Simulation summary

Formula & Space group & Functional & Remark & Enthalpy of formation [eV/atom] \\
\hline
In6NbSbTe4 & C2/m & WC & doubtful: it includes the strain energy of another functional's geometry & 0.0 \\
GaSb3SeTe5 & #6 & DFT (LDA) & doubtful: it includes the strain energy of another functional's geometry & -0.1 \\